Computed values

r²SCAN for the defects, against the other code's G0W0 band edges run on orthorhombic AlSbO4 (aluminum antimonate) in Cmmm, orthorhombic finished: n-type doping limit below the G0W0 CBM = 0.54 eV
r²SCAN for the defects, against the other code's G0W0 band edges run on orthorhombic Ge2O5Sr in Cmce, orthorhombic finished: n-type doping limit below the G0W0 CBM = 0.57 eV